Np3PuO8 (Pm-3m) was studied in r²SCAN, where its on-site magnetic moment m_Pu equals 3.68 μ_B. Ta₄Nb₃Pd intermetallic (P4/mmm, no. 123) was studied in r²SCAN, where its interband part of Im ε(ω) at a photon energy of 0.5 eV equals 104, its interband part of Im ε(ω) at a photon energy of 0.75 eV equals 74, its interband part of Im ε(ω) at a photon energy of 1 eV equals 51, its interband part of Im ε(ω) at a photon energy of 1.25 eV equals 38, its interband part of Im ε(ω) at a photon energy of 1.5 eV equals 26 and its interband part of Im ε(ω) at a photon energy of 2 eV equals 19.